DFT (PBEsol) run on Ag₅Au₇ [C2/m], point defect In(Ag) (next to 5 Ag and 7 Au), sublattice concentration 1/15 finished: substitution energy = -0.41 eV
r2SCANh run on MnNaSi₂O₆ clinopyroxene finished: calculated maximum gap around the Fermi energy = 2.297 eV, calculated energy separation between the highest filled and lowest empty states = 2.297 eV, maximum site-projected spin moment = 3.479 Bohr magnetons
N12 run on YRh4B4 [P42/nmc], C substituting for B, 1 in 16 (remark: doubtful: it includes the strain energy of another functional's geometry) finished: substitution energy = 1.91 eV
DFT (r2SCAN) run on PtCs₄O₄(010) [C2/m], 9.9 Å thick film (remark: doubtful: the gap is so narrow that the bands may be crossed or inverted) finished: calculated band gap = 0.03 eV
MS1 run on NpAsS [P4/nmm] finished: magnetic moment = 1.24 μB per atom
hybrid DFT (HSE06) run on LaO₂(010) [Immm], 13.2 Å thick film finished: ⟨d_NN⟩ = 2.037 Å, film thickness (nucleus to nucleus) = 12.61 Å, shortest interatomic distance = 1.469 Å
hybrid DFT (HSE06) run on BiSn₃Mg₄Ba₂ [P4̄m2], neutral point defect V(Mg) (site 2 of 3), 30-atom host supercell (remark: doubtful) finished: mean density of states in a window of roughly ±0.4 eV centred on E_F = 0.268 states/eV per atom
SCAN+rVV10 run on Ca₂SrTe₃(010) [Immm], 12.8 Å thick film (remark: doubtful: it includes the strain energy of another functional's geometry) finished: specific surface energy = 0.41 J m⁻²
TM run on Ag₂PdBa(112̄0) [R3̄m], 9.3 Å thick film finished: mean density of states in a window of roughly ±0.2 eV centred on E_F = 0.521 states/eV per atom
DFT (r2SCAN) run on Fe5Ir4 [I4/mmm], (110) surface, 11.0 Å film finished: ⟨d_NN⟩ = 2.578 Å, film thickness (nucleus to nucleus) = 9.284 Å, shortest interatomic distance = 2.507 Å
DFT (r2SCAN) run on PdTa [P4/nmm] finished: length of lattice vector a = 3.287 Å, c = 6.072 Å
hybrid DFT (HSE06) run on NiZrGe(112̄0) [P6₃mc], 6.1 Å thick film finished: mean density of states in a window of roughly ±0.2 eV centred on E_F = 0.558 states/eV per atom
OFR2 run on Sb2Se2Te [R-3m], Mg substituting for Sb, 1 in 14 finished: calculated maximum gap around the Fermi energy = 0.506 eV, calculated energy separation between the highest filled and lowest empty states = 0.000 eV
HISS run on CoLaN₃(010) [C2/m], 4.0 Å thick film finished: ionization energy = 3.92 eV
PBEsol+DMFT run on Cu₅Sc₅O₁₃ [P1], point defect Ag(Cu) (site 5 of 5), sublattice concentration 1/10 finished: largest long-lived d-shell local moment in the paramagnetic state = 0.791 Bohr magnetons, largest instantaneous d-shell magnetic moment = 0.954 Bohr magnetons
PBEsol+U run on SnCdSc₂O₆ [R3], point defect Ti(Sc) (site 2 of 2), sublattice concentration 1/8 finished: net spin magnetic moment per cell = 0.926 Bohr magnetons, maximum site-projected spin moment = 0.800 Bohr magnetons
DFT (PBEsol) run on Cs2HgSnTe4 [I-42m], (100) surface, 4.5 Å film finished: electron affinity χ = 3.61 eV
DFT (r2SCAN) run on TiAl3-type InPd₃, point defect Lu(Pd) (site 1 of 2), sublattice concentration 1/24 finished: mean density of states in a window of roughly ±0.4 eV centred on E_F = 0.367 states/eV per atom
hybrid DFT (HSE06) run on ZnNbTi₂(100) [I4/mmm], 3.9 Å thick film finished: work function Φ = 3.75 eV
rVV10 run on Ga₂Mn₂Se₅ [P3̄m1], 2D sheet, 2 monolayers (remark: not the ground state) finished: cleavage energy E_cl = 0.35 J m⁻²
hybrid DFT (HSE06) run on GaSc₂Y₂N₅ [R3m], point defect P(N) (next to 3 Ga and 3 Y), sublattice concentration 1/15 finished: calculated maximum gap around the Fermi energy = 1.232 eV, calculated energy separation between the highest filled and lowest empty states = 1.232 eV
DFT (r2SCAN) run on MnSr₂S₂F₂ [P4̄m2], point defect In(Mn), sublattice concentration 1/4 finished: substitution energy = 1.95 eV
DFT (r2SCAN) run on IrCeGe₃(100) [I4mm], 8.7 Å thick film finished: calculated band gap = 0.00 eV; vs experiment: bulk IrCeGe3 (BaNiSn3 type, I4mm): band gap 0 eV (a metal, no gap)
N12-SX run on AlGa₂NP₂ [P3m1], point defect In(Al) (next to 1 N), doped with 16.7% indium finished: calculated energy separation between the highest filled and lowest empty states = 0.162 eV